Within MS2, MoSnTe$_4$ [P2/m] (remark: doubtful: it includes the strain energy of another functional's geometry) is found to have a formation energy of -0.1 eV per atom.